Calculations on the reaction Si-N + NH3 → Si-NH2 + H-N of one molecule with one Si-N bond in hydrogenated amorphous silicon carbon nitride (SiCN:H) with 39 at.% H (model composition Si36N22C28H54) (local environment of one bond selected as typical: 1.72 Å long, 3 N and 1 C on the attacked Si, 1 H and 2 Si on the outgoing N, whose other bonds lie at 118° and 128° to it) with PBE0-D3(BJ) on r²SCAN+rVV10 geometries (remark: not checked against measurements; the glass is a bond-switching model) yield an encounter complex energy relative to the infinitely separated molecule and glass of 0.27 eV.

With r²SCAN+rVV10, we obtain for the reaction Si-CH3 + NH3 → Si-NH2 + CH4 of one molecule with one Si-CH3 bond in OSG network (SiCOH) of composition Si27C18O45H54 with 1.5 silicon atoms per CH3 group (attack on Si bonded to 3 O and 1 C, cleaving one 1.83 Å bond to C that carries 3 H and 1 Si, at 110°, 111° and 113° to that bond, site chosen for low product energy) (remark: not checked against measurements; the glass is a bond-switching model) an encounter complex energy relative to the infinitely separated molecule and glass of -0.27 eV.

With r²SCAN+rVV10, we obtain for the reaction Si-F + H2O → Si-OH + HF of one molecule with one Si-F bond in fluorinated silicate glass (SiOF) containing 7 at.% F (Si36F8O68 cell) (at one 1.58 Å Si–F bond selected for a low product energy, attacked Si coordinated by 1 F and 3 O, leaving F by 1 Si) (remark: not checked against measurements; the glass is a bond-switching model) an encounter complex energy relative to the infinitely separated molecule and glass of -0.57 eV.

With r²SCAN+rVV10, we obtain for the reaction Si-O + HF → Si-F + H-O of one molecule with one Si-O bond in borophosphosilicate glass with three B and two P to 14 Si (modelled as Si28B6P4O75) (at one 1.63 Å bond picked for a low transition state, with the attacked Si bonded to 4 O, and the leaving O to 2 Si at an angle of 126° to the bond) (remark: not checked against measurements; the glass is a bond-switching model) an encounter complex energy relative to the infinitely separated molecule and glass of -0.32 eV.

Calculations on the reaction Si-H + HCl → Si-Cl + H2 of one molecule with one Si-H bond in amorphous Si40C44H60 (SiC:H, [H] = 42 at.%) (at one 1.49 Å bond picked for a low transition state and for a low product, with the attacked Si bonded to 1 H and 3 C, and the leaving H to 1 Si) with r²SCAN on r²SCAN+rVV10 geometries (remark: not checked against measurements; the glass is a bond-switching model) yield an encounter complex energy relative to the infinitely separated molecule and glass of 0.34 eV.

With r²SCAN on r²SCAN+rVV10 geometries, we obtain for the reaction C=C + HF → C(F)-CH of one molecule with one C=C bond in hydrogenated amorphous carbon with 36 atomic percent hydrogen (simulated as C96H54) (at one 1.35 Å bond picked for a low transition state, with the attacked C bonded to 3 C, and the double bond's other C to 3 C at angles of 109° and 115° to the bond) (remark: not checked against measurements; the glass is a bond-switching model) an encounter complex energy relative to the infinitely separated molecule and glass of -0.28 eV.

With r²SCAN+rVV10, we obtain for the reaction Ta-O + H2 → Ta-H + H-O of one molecule with one Ta-O bond in Ta2O5 in non-crystalline form (attack at the Ta of one TaO6 unit, 2.02 Å bond taken as typical, leaving O shared by 2 Ta with a bridging angle of 167°) (remark: not checked against measurements; a learned potential made the glass; the search is unsure in glasses with a metal) an encounter complex energy relative to the infinitely separated molecule and glass of -0.05 eV.

Calculations on the reaction Si-O + HF → Si-F + H-O of one molecule with one Si-O bond in amorphous SiO2 with one OH group per six Si atoms (Si36O75H6 model) (attack at the Si of one SiO4 unit, 1.62 Å bond taken as typical, leaving O shared by 2 Si with a bridging angle of 142°) with rev-vdW-DF2 on r²SCAN+rVV10 geometries (remark: not checked against measurements; the glass is a bond-switching model) yield an encounter complex energy relative to the infinitely separated molecule and glass of -0.51 eV.

Calculations on the reaction Al-O + H2O → Al-OH + H-O of one molecule with one Al-O bond in Al2O3 in non-crystalline form (for one representative 1.95 Å Al–O bond, attacked Al coordinated by 5 O, leaving O by 3 Al, at 98° and 121° to the breaking bond) with PBE0-D3(BJ) on r²SCAN+rVV10 geometries (remark: not checked against measurements; a learned potential made the glass; other bonds change too; the search is unsure in glasses with a metal; includes a lasting rearrangement of the glass) yield an encounter complex energy relative to the infinitely separated molecule and glass of -0.18 eV.

Calculations on the reaction Si-O + HBr → Si-Br + H-O of one molecule with one Si-O bond in SiO2 in non-crystalline form (local geometry of one site selected for a low transition state: Si–O 1.64 Å, Si–O–Si 128°, 4 O nearest neighbours at the attacked Si, 2 Si at the leaving O) with PBE0-D3(BJ) on r²SCAN+rVV10 geometries (remark: not checked against measurements; a learned potential made the glass) yield an encounter complex energy relative to the infinitely separated molecule and glass of -0.34 eV.

With PBE0-D3(BJ) on r²SCAN+rVV10 geometries, we obtain for the reaction Si-N + HF → Si-F + H-N of one molecule with one Si-N bond in amorphous Hf2Si2O5N2 (at one 1.7 Å bond picked as typical, with the attacked Si bonded to 2 O and 2 N, and the leaving N to 3 Si at angles of 122° and 123° to the bond) (remark: not checked against measurements; a learned potential made the glass; other bonds change too; the search is unsure in glasses with a metal) an encounter complex energy relative to the infinitely separated molecule and glass of -0.76 eV.

Calculations on the reaction Si-N + H2O → Si-OH + H-N of one molecule with one Si-N bond in amorphous SiOCN with 11% H (modelled as Si40O40N18C10H14) (at one 1.73 Å bond picked as typical, with the attacked Si bonded to 2 O, 1 N and 1 C, and the leaving N to 3 Si at angles of 116° and 118° to the bond) with rev-vdW-DF2 on r²SCAN+rVV10 geometries (remark: not checked against measurements; the glass is a bond-switching model) yield an encounter complex energy relative to the infinitely separated molecule and glass of -0.58 eV.

With rev-vdW-DF2 on r²SCAN+rVV10 geometries, we obtain for the reaction Si-O + HCl → Si-Cl + H-O of one molecule with one Si-O bond in amorphous organosilicate dielectric (SiCOH) with a CH2 bridge fraction of 0.25 (model composition Si32C16O48H32) (site selected for a low-energy activated complex, Si–O distance 1.63 Å, first shell of 2 O and 2 C for the attacked Si and 2 Si for the leaving O, Si–O–Si = 134°) (remark: not checked against measurements; the glass is a bond-switching model) an encounter complex energy relative to the infinitely separated molecule and glass of -0.45 eV.

With r²SCAN on r²SCAN+rVV10 geometries, we obtain for the reaction Si-H + HF → Si-F + H2 of one molecule with one Si-H bond in silicon-rich amorphous SiN:H containing 13 at.% hydrogen (modeled as Si52N56H16) (scissile bond 1.47 Å, one site picked for a low-lying TS, Si reaction center bound to 1 H and 3 N, departing H bound to 1 Si) (remark: not checked against measurements; the glass is a bond-switching model) an encounter complex energy relative to the infinitely separated molecule and glass of 1.04 eV.

With r²SCAN+rVV10, we obtain for the reaction Si-CH3 + NH3 → Si-NH2 + CH4 of one molecule with one Si-CH3 bond in Si30C10O55H30 model of organosilicate glass (SiCOH) with a methyl-to-silicon ratio of 1:3 (single site chosen for a low-energy transition state: bond length 1.83 Å, Si under attack with 3 O and 1 C neighbors, departing C with 3 H and 1 Si neighbors and angles to the bond of 110°, 111° and 112°) (remark: not checked against measurements; the glass is a bond-switching model) an encounter complex energy relative to the infinitely separated molecule and glass of 0.06 eV.

With rev-vdW-DF2 on r²SCAN+rVV10 geometries, we obtain for the reaction Si-H + H2O → Si-OH + H2 of one molecule with one Si-H bond in hydrogenated silicon nitride glass (SiN:H, H atomic fraction 20%) represented by Si44N62H26 (scissile bond 1.48 Å, one site picked for a low-lying TS, Si reaction center bound to 1 H and 3 N, departing H bound to 1 Si) (remark: not checked against measurements; the glass is a bond-switching model) an encounter complex energy relative to the infinitely separated molecule and glass of -0.78 eV.

With r²SCAN on r²SCAN+rVV10 geometries, we obtain for the reaction Si-C + HF → Si-F + H-C of one molecule with one Si-C bond in hydrogenated amorphous silicon carbon nitride (SiCN:H) with 21 at.% H (model composition Si46N32C26H28) (attack on Si bonded to 2 N and 2 C, cleaving one 1.91 Å bond to C that carries 1 H and 3 Si, at 84°, 114° and 122° to that bond, site chosen for low product energy) (remark: not checked against measurements; the glass is a bond-switching model; this glass's gap and easiest reactions may be those of defects) an encounter complex energy relative to the infinitely separated molecule and glass of -0.53 eV.

With PBE0-D3(BJ) on r²SCAN+rVV10 geometries, we obtain for the reaction Si-O + HF → Si-F + H-O of one molecule with one Si-O bond in amorphous silicon oxycarbide with 9% C and no H (modelled as Si42C10O64) (at one 1.6 Å bond picked as typical, with the attacked Si bonded to 3 O and 1 C, and the leaving O to 2 Si at an angle of 131° to the bond) (remark: not checked against measurements; the glass is a bond-switching model) an encounter complex energy relative to the infinitely separated molecule and glass of -0.36 eV.